Simulation summary

CdHg2Zn2Te5 [C2], (100) surface, 20.0 Å film / r²SCAN / surface energy: 0.42 J/m2
SrGa2O4 [Fd-3m] / r2SCAN+D3(BJ)-ATM / energy of formation: -2.26 eV/atom
TiTa5 [P21/m] / r²SCAN / shortest distance between two atoms: 2.813 Å
GeS2O8 [C2/m], neutral Li_i, 33-atom cell, chemical potentials of the pure elements / PBEsol (remark: doubtful: it includes the strain energy of another functional's geometry) / defect formation energy: -2.74 eV
Ti3Co5 [Cmmm], Sc_Ti (10-fold site), site fraction 1/12 / r²SCAN (remark: doubtful: the cell isn't fully relaxed) / density of states within about 0.4 eV of the Fermi level: 0.624 states/eV per atom / spin polarisation near the Fermi level: 11.35 % / net spin moment of the cell: 19.59 μB / largest spin moment on one atom: 1.904 μB
bcc W, Cd_W, site fraction 1/32 / optB88-vdW / density of states within about 0.4 eV of the Fermi level: 0.477 states/eV per atom
VNiGe [P21/m], (010) surface, 4.0 Å thick film / PBEsol / surface energy: 2.07 J/m2
RbInPo [Cmcm], (001) surface, 11.0 Å thick film / HSEsol / calculated band gap: 0.86 eV
YAu3Ga2 [C2/m], (100) surface, 7.6 Å film / PBEsol / work function: 4.52 eV
Ni7Cu2 [P-62m] / r²SCAN / lowest optical phonon at the zone centre (negative if imaginary): 47.76 cm⁻¹
CsBeF3 [P212121], (001) surface, 12.9 Å thick film / r²SCAN (remark: doubtful) / calculated band gap: 7.31 eV
YAsS [Pnma], P_S, site fraction 1/16 / r²SCAN / lattice constant a: 17.03 Å / lattice constant b: 3.815 Å / lattice constant c: 3.854 Å / mean distance from the doped site to its 5 nearest neighbours: 2.840 Å / change in volume per atom: 0.302 %
α-As2Te3, Ta_As (6-fold site), site fraction 1/12 / r²SCAN (remark: doubtful: the moment doesn't fit the electron count, so bands are partly filled on this k-mesh) / net spin moment of the cell: 1.25 μB / largest spin moment on one atom: 0.691 μB
Sc6TeSSe [Cm] / PBEsol / volume: 20.6 Å³/atom
Al3As2Sb [Pmn21], (010) surface, 12.4 Å thick film / sX-LDA / calculated band gap: 1.10 eV
CrIr2Pd [R-3m] / r²SCAN / volume: 13.7 Å³/atom
InGa3Se3S [Pm], freestanding sheet, N = 2 layers / TASK (remark: doubtful) / electron affinity: 3.42 eV
YScGe2 [Pmc21], (010) surface, 11.1 Å thick film / PET-OMAD-S (machine-learned potential) / surface energy: 1.46 J/m2
Ba4S3O [P-43m] / AM05 / bulk modulus: 35 GPa
HfIrSn [F-43m], (110) surface, 11.1 Å thick film / HSE06 / density of states within about 0.2 eV of the Fermi level: 0.510 states/eV per atom
NbNiCuAl [F-43m], (110) surface, 8.5 Å film / MGGAC / density of states within about 0.2 eV of the Fermi level: 0.475 states/eV per atom
GaAl4B3P8 [Cm], neutral Vac_P (site 5 of 6), 32-atom supercell / r²SCAN (remark: doubtful: the moment doesn't fit the electron count, so bands are partly filled on this k-mesh) / net spin moment of the cell: 0.562 μB / largest spin moment on one atom: 0.174 μB
Cs2AuCuTeSe [P1] / HSE06 / shear modulus (Hill average): 5.11 GPa / Young's modulus (Hill average): 13.46 GPa / Poisson's ratio (Hill average): 0.317 / longitudinal speed of sound in a polycrystal: 1.995 km/s / transverse speed of sound in a polycrystal: 1.034 km/s / elastic Debye temperature: 98.79 K
Lu3Sc3In2O [Fmm2] / r²SCAN / energy of formation: -0.98 eV/atom
BaAg2GaGe [P4/nmm] / HSE06 (remark: doubtful) / density of states within about 0.2 eV of the Fermi level: 0.410 states/eV per atom
beta-NbPt3, Al_Pt (site 3 of 4), site fraction 1/24 / HSE06 / density of states within about 0.4 eV of the Fermi level: 0.359 states/eV per atom
AgCd2GaSe4 [I-42m] / HSE06 / calculated band gap: 1.40 eV; vs measured: AgCd2GaSe4 (phase not stated): band gap = 1.7 eV (293 K, approximate value)
V8Cr [I4/mmm], (100) surface, 13.3 Å thick film / r²SCAN / surface energy: 2.60 J/m2
Al2Se5 [C2/m], freestanding sheet, N = 2 layers / TASK (remark: doubtful: the result may have an error that comes from the set-up or the analysis) / mean electron mass: 0.35 m_e
InAl5P6 [C222] / WC / calculated widest gap near the Fermi level: 1.473 eV / calculated gap between filled and empty levels: 1.473 eV
Mg4Hf2Ti2P3N5 [P1] / PBEsol (remark: doubtful: the cell and its end members may not have kept one structure) / energy of mixing from Mg2HfTiN4 and Mg2HfTiP4 in the P-1 structure: 256.6 meV/atom
Ti2NbC [C2/m], (110) surface, 10.3 Å thick film / r²SCAN / surface energy: 2.37 J/m2